HISS gives Zn on Ga's site next to a vacancy of As in zinc-blende GaAs [F-43m] (net spin 0 μB at charge +2 and 1 μB at charge +1) (remark: one charge is never the lowest (negative U); such values missed their lab check) a relaxation energy (charge +2, from the geometry of charge +1) of 0.62 eV, a Huang Rhys factor (charge +2, from the geometry of charge +1) of 45, an effective phonon energy (charge +2, along the +2/+1 configuration coordinate) of 14 meV, a relaxation energy (charge +1, from the geometry of charge +2) of 0.37 eV, a Huang Rhys factor (charge +1, from the geometry of charge +2) of 28 and an effective phonon energy (charge +1, along the +2/+1 configuration coordinate) of 13 meV.
r2SCAN predicts that cobalt interstitial in hydrogenated SiCN glass, 39 at.% hydrogen (charge state +1, averaged over cells) (remark: the glass is a bond-switching model) has a Bader charge of Co (at the transition state of migration) of 0.66 e.